Simulation summary

*SiCl2F → *SiCl2 + *F on TaSi2(10-12) (Si-terminated) by harmonic transition-state theory on RPBE//rev-vdW-DF2 (remark: the saddle has no imaginary mode on a rigid slab; a lower minimum than the products' lies just after the saddle) -> log10 of the reverse reaction rate per site in s⁻¹ at unit coverages and 300 °C 11.5
the reaction Mo(PF2)2* → Mo(PF2)* + PF2* on Mo(110) by harmonic transition-state theory on RPBE//rev-vdW-DF2 (remark: only an estimate, as no saddle converged; a reactant or product has no intact minimum) -> log10 of the reverse reaction rate per site in s⁻¹ at unit coverages and 300 °C 6.8
AlHCl2* → AlCl2* + H* on Ir(111) by harmonic transition-state theory on optB88-vdW//rev-vdW-DF2 (remark: the same calculation in rev-vdW-DF2 missed its lab check on barriers) -> log10 of the reverse reaction rate per site in s⁻¹ at unit coverages and 300 °C 12.2, log₁₀ of the surface reaction probability per collision from the gas phase at 300 °C 0.0
cyclo[CH(SiI3)CHCHCHCH](a) → Cp(a) + SiI3(a) step on a NbSi2(10-12) slab with Si termination by harmonic transition-state theory on RPBE//rev-vdW-DF2 -> log10 of the reverse reaction rate per site in s⁻¹ at unit coverages and 300 °C -0.3, log₁₀ of the surface reaction probability per collision from the gas phase at 300 °C -14.7
breakdown of RhH(PF3)4 already adsorbed on rhodium (111) into RhH(PF3)3* and PF3* by harmonic transition-state theory on r2SCAN+rVV10//rev-vdW-DF2 (remark: the same calculation in rev-vdW-DF2 missed its lab check on barriers; no saddle was found on the path; the slab's lower magnetic state isn't used) -> log10 of the reverse reaction rate per site in s⁻¹ at unit coverages and 300 °C -8.5, log₁₀ of the surface reaction probability per collision from the gas phase at 300 °C 0.0
elementary step BH2N(C(CH3)(NCH3))(CH3)* → BH2* + Me-amd* on the (111) surface of copper, Me-amd: N,N'-dimethylacetamidinate by harmonic transition-state theory on RPBE//rev-vdW-DF2 -> log10 of the reverse reaction rate per site in s⁻¹ at unit coverages and 300 °C 10.6, log₁₀ of the surface reaction probability per collision from the gas phase at 300 °C -18.9
the reaction HBr* → Br* + H* on Al-terminated Al3Ta(110) by harmonic transition-state theory on RPBE//rev-vdW-DF2 (remark: a lower minimum than the products' lies just after the saddle) -> log10 of the reverse reaction rate per site in s⁻¹ at unit coverages and 300 °C 1.4
the reaction W(CH3NCH2)(N(CH3)2)* → W(N(CH3)2)* + CH3NCH2* on Si-terminated tetragonal WSi2(112) by harmonic transition-state theory on RPBE//rev-vdW-DF2 (remark: the surface itself rearranges; a much lower path may exist; an earlier saddle may be higher) -> log10 of the reverse reaction rate per site in s⁻¹ at unit coverages and 300 °C 5.7
the reaction HCl* + O* → OH* + Cl* on Si-terminated PtSi(011) (axes b < a < c) by harmonic transition-state theory on r2SCAN+rVV10//rev-vdW-DF2 (remark: the same calculation in rev-vdW-DF2 missed its lab check on barriers; no saddle, as the path falls straight to the products) -> log10 of the reverse reaction rate per site in s⁻¹ at unit coverages and 300 °C -8.9
Si3H8(ad) + Br(ad) → SiH3SiH2SiH2(ad) + HBr(ad) on TiSi2(021) (C49 phase, Si termination, a < c < b) by harmonic transition-state theory on rev-vdW-DF2 (remark: this method missed its lab check on barriers) -> log10 of the reverse reaction rate per site in s⁻¹ at unit coverages and 300 °C 10.7
the reaction CN* → C* + N* on Si-terminated CoSi2(111) precovered with 16.1 Si per nm², 1.12 nm² cell by harmonic transition-state theory on rev-vdW-DF2 (remark: this method missed its lab check on clean surfaces' barriers; the surface itself rearranges; the saddle has no imaginary mode on a rigid slab; the products may have a lower form, or attract) -> log10 of the reverse reaction rate per site in s⁻¹ at unit coverages and 300 °C 8.0
reaction Co(tmeda)(C2H4)Cl* → Co(tmeda)Cl* + C2H4* on Al/Co-terminated CoAl(110), tmeda: tetramethylethylenediamine by harmonic transition-state theory on rev-vdW-DF2 (remark: this method missed its lab check on barriers) -> log10 of the reverse reaction rate per site in s⁻¹ at unit coverages and 300 °C 3.3
conversion of adsorbed AlH(CH3)2Cl and adsorbed Rh(CO)2 into adsorbed Rh(CH3)(CO)2 and adsorbed AlH(CH3)Cl on Al/Rh-terminated RhAl(110) by harmonic transition-state theory on RPBE//rev-vdW-DF2 (remark: the barrier may be far too high, as the path may not begin at the reactant's lowest pose) -> log10 of the reverse reaction rate per site in s⁻¹ at unit coverages and 300 °C 0.8
SiHF* → SiH* + F* on Ru(0001) by harmonic transition-state theory on rev-vdW-DF2 (remark: this method missed its lab check on barriers; the barrier may be far too high, as the path may not begin at the reactant's lowest pose) -> log10 of the reverse reaction rate per site in s⁻¹ at unit coverages and 300 °C 9.5
surface reaction CH3CH2OH(ads) + O(ads) → CH3CH2O(ads) + OH(ads) on W(110) by harmonic transition-state theory on optB88-vdW//rev-vdW-DF2 (remark: the same calculation in rev-vdW-DF2 missed its lab check on barriers) -> log10 of the reverse reaction rate per site in s⁻¹ at unit coverages and 300 °C 9.1
fragmentation of surface-bound Mo(NH)Cl3 into surface-bound MoCl3 and NH on the (001) face of beta-Mo2N terminated by molybdenum and nitrogen by harmonic transition-state theory on r2SCAN+rVV10//rev-vdW-DF2 (remark: the same calculation in rev-vdW-DF2 missed its lab check on barriers; a much lower path may exist) -> log10 of the reverse reaction rate per site in s⁻¹ at unit coverages and 300 °C 4.4